An ordered alloy with tellurium at a site fraction x = 1/8 on the phosphorus sublattice of indium phosphide [F-43m] (In8P7Te (F-43m), uncharged cell) was studied in r²SCAN (remark: good to about 1 Å³), where its volume change per Te atom relative to the pure host equals 24.2 Å3.